First-principles data

When a free-standing HfO₂ slab (parent phase: polar orthorhombic Pca21, orientation: (001), cation layers: 6) (polar along c, 1×2 in-plane supercell, 2 ion pairs adsorbed (OH⁻ on the positive side, H⁺ on the negative side), 1 substitutional calcium on hafnium sites and 1 oxygen vacancy per 52 Å² supercell, dopants in the cation plane nearest the negative polar surface) is calculated with PBEsol on r2SCAN+rVV10 geometries (remark: the same calculation in r2SCAN+rVV10 missed its lab check), the segregation energy from the film's middle (negative if favorable) is -0.755 eV per Ca.